Computed values

At the r2SCAN level, the 180° domain wall on (11-20) in wurtzite CuI (the armchair inversion boundary) (remark: not checked against measurements) shows a domain wall energy of 33.8 mJ/m², a domain-wall migration barrier per unit area of 71.1 mJ/m² and a polarization change across the domain wall of 52.3 μC cm⁻². According to r2SCAN+rVV10, an unsupported (010) thin film of polar orthorhombic HfO2 (space group Pmn21) with a thickness of 6 metal-atom layers (indexing cell: 3.4 × 5.1 × 3.8 Å, adsorbates: none) (remark: not checked against measurements; the k-mesh can miss a band edge) has an ionisation energy (mean of both faces) of 8.23 eV, an electron affinity averaged over both surfaces of 3.56 eV and a calculated bandgap (counting any surface states) of 4.67 eV. According to RPBE + Boltzmann transport, tetragonal TaNi3 (remark: the same calculation in r2SCAN missed its lab check) has a ρ_a(295 K), phonon-limited of 9.44 μΩ-cm, a ρ_c(295 K), phonon-limited of 13.4 μΩ-cm and a phonon-limited electrical resistivity at 295 K, averaged over directions of 10.5 μΩ-cm. At the r2SCAN on HSE06 geometries level, an interstitial N atom in alpha-quartz SiO2 (charge -2, spin 1/2, about C1 symmetry, nucleus: Si with 4 O at 1.68 to 1.74 Å and 1 N at 1.76 Å, 1.76 Å from the atom with the most spin) (remark: this charge is never the stable one; the isotropic part lacks core polarization) shows a ²⁹Si Fermi contact term of 33.0 MHz and an axial spin-dipolar term b of the ²⁹Si A-tensor (A∥ = a_iso + 2b) of -3.15 MHz. At the transition-state theory on rev-vdW-DF2//r2SCAN+rVV10 level, the reaction O-H* + Ru(C6H6)(chd) → O-Ru(chd)(C6H6·H)* (Ru(C6H6)(chd) = (benzene)(1,3-cyclohexadiene)ruthenium) on amorphous Ta2O5 with 4.7 OH/nm² (lateral cell area 1.27 nm², under 10 Pa of gas) (remark: this method missed its lab check on sticking probabilities; a lower path may exist; one patch of a glass that a learned potential made; the product can fall back, so it assumes a further step that takes 1 s; the slab has a lower form; with estimated vibrations) shows a log10 of the site-normalised net rate (s⁻¹) at 150 °C, parallel reactions not considered of -11.6, a log10 of the site-normalised net rate (s⁻¹) at 250 °C, parallel reactions not considered of -12.2, a log10 of the site-normalised net rate (s⁻¹) at 350 °C, parallel reactions not considered of -12.7 and a log10 of the site-normalised net rate (s⁻¹) at 450 °C, parallel reactions not considered of -13.0. At the r2SCAN+rVV10 level, an O atom (bonded to C and Hf) of intact adsorbed Hf(OMe)4 on uncovered (110) face of molybdenum (areal coverage of 0.89 per square nanometer) shows an internuclear distance of the oxygen-carbon bond of 1.40 angstrom, an internuclear distance of the oxygen-hafnium bond of 1.92 angstrom and a perpendicular height above the outermost heavy atom of the adsorbate-free substrate of 4.0 angstrom. According to PBE0-D3(BJ) on r2SCAN+rVV10 geometries, one Ar atom in amorphous sp²-bonded BN (at one cell's bottleneck, in a ring of 8 B and 8 N atoms, centred 2.03 Å from the nearest atom of the undisturbed glass, closest contact Ar to B 2.45 Å) (remark: not checked against measurements; the glass is a bond-switching model) has an overall permeation barrier along the optimal minimum-energy path (MEP) through the glass, referenced to the isolated gas species of 1.99 eV and an overall diffusion barrier along the optimal minimum-energy path (MEP) through the glass, referenced to the lowest-energy site of 1.84 eV. At the LAK on r2SCAN geometries level, an H atom (neighbours Ga at 1.68 Å (which has 3 O), Ga at 1.89 Å (4 O); nearest O at 2.67 and 2.71 Å) at an O vacancy holding one H (charge -1; as H on metal; the missing O was bonded to 1 In and 2 Ga; nearest metals Ga at 1.8 Å, Ga at 2.0 Å, Ga at 2.8 Å, In at 3.0 Å and Zn at 3.3 Å) in a-InGaZnO (In:Ga:Zn = 1:3:2) (remark: such values missed their lab check, which had only other elements; a learned potential made the glass; metals trap two of the electrons, and in HSE06 such forms are almost never as stable as charge +1; includes a lasting rearrangement of the glass) shows a nuclear quadrupole coupling constant C_Q of ²H of 0.073 MHz and a quadrupolar asymmetry parameter η_Q of 0.18. According to PBE0-D3(BJ)//ωB97X-D3(BJ), the gas-phase dissociative electron attachment e⁻ + MoMe(CO)2 → Mo(CO)2 + CH3⁻ (remark: not checked against measurements; a ground state's spin is unsure) has a thermodynamic threshold energy at 0 K of 2.60 eV. According to PBEsol on HSE06 geometries, C on Al's site next to a vacancy of Al in α-Al2O3 (R-3c) (charge +3, spin 5/2, about C1 symmetry, nucleus: O with 4 Al at 1.86 to 2.08 Å, 2.43 Å from the atom with the most spin) has an isotropic hyperfine parameter a for ¹⁷O of -3.18 MHz, a ¹⁷O dipolar hyperfine coupling T (A∥ = a_iso + 2T) of -5.87 MHz, a ¹⁷O quadrupolar coupling constant C_Q of -1.37 MHz and a spin density integrated over the atom's Voronoi cell of 0.191 electrons. At the HSE06 level, the Te–vacancy pair in Si (net spin moment: 2 μB for charge 0, 1 μB for charge -1) (remark: the spin is unsure) shows a ΔQ (0/-1) of 2.40 amu^½ Å and a maximum atomic displacement between charge states 0 and -1 of 0.15 angstrom. At the r2SCAN-D4//ωB97X-D3(BJ) (ωB97X-V for some structures) level, the gas-phase oxidative addition of SiH2Cl2 to Ru(C6H6) to form Ru(SiH2Cl)(C6H6)Cl (remark: the same calculation in ωB97M-V missed its lab check on transition metals' reaction enthalpies) shows a heat of reaction ΔH at 298 K of -221.7 kJ/mol. At the harmonic transition-state theory on r2SCAN+rVV10//rev-vdW-DF2 level, the decomposition step of surface-bound cyclic C(CH2CH3)CH2CH2CH2CH2CH2 to cyclic C(CH2CH3)CH2CH2CH2CH2CH plus adsorbed H on Ru(10-15) (remark: the same calculation in rev-vdW-DF2 missed its lab check on barriers) shows a decadic logarithm of the forward rate coefficient in s⁻¹ at 200 °C of 11.9, a decadic logarithm of the forward rate coefficient in s⁻¹ at 300 °C of 12.1, a decadic logarithm of the forward rate coefficient in s⁻¹ at 400 °C of 12.3 and a 300 °C reverse rate constant per site at unit coverages, log10(k/s⁻¹) of 3.6. At the B2GP-PLYP-D3(BJ)//ωB97X-D3(BJ) level, the gas-phase dissociative ionization e⁻ + SiH3CH2SiH2Me → SiH2Me⁺ + CH2SiH3 + 2 e⁻ (parent molecule: 1,3-disilabutane) (remark: not checked against measurements) shows a thermodynamic threshold energy at 0 K of 11.01 eV. At the r2SCAN+rVV10 level, Ta(NtBu)(NEt2)3 adsorbed on fluorinated monoclinic ZrO2(-111), with 18.0 F per nm² (non-dissociative adsorption, θ = 0.56 nm⁻²) (remark: the surface is metastable, as it has a lower form; a bond of the surface opens) shows a net Bader charge of the adsorbate of 0.41 e and an adsorption-induced vacuum level shift of -1.73 eV. According to r2SCAN, InGaZnO4 (R3m) containing 1.4×10²¹ cm⁻³ of Si_Ga defects (11.1% of Ga sites) (Ga and Zn ordered into separate layers, periodic impurities in the neutral charge state, lattice vectors from r2SCAN before doping, SOC off) (remark: not checked against measurements) has a zone-folding-corrected Fermi velocity ratio v_F(doped)/v_F(undoped band) of 0.99, a spectral weight of the band crossing E_F after unfolding of 98 %, a silicon admixture in the band at the Fermi energy of 0.9 % and a fraction of the band on the replaced host atom prior to doping, at the Fermi surface of 1.8 %.